DFT results

Compound & Method & Remark & Activation barrier from the adsorbed reactant [eV] \\
\hline
breakdown of CCHCHCH(C)O already adsorbed on ruthenium (10-11) into CCHCHCHO* and adsorbed C & optB88-vdW//rev-vdW-DF2 & the same calculation in rev-vdW-DF2 missed its lab check & 0.57 \\
Mo(CH$_{3}$)Cl* → Mo(CH$_{3}$)* + Cl* on Mo(321) & RPBE//rev-vdW-DF2 & - & 0.03 \\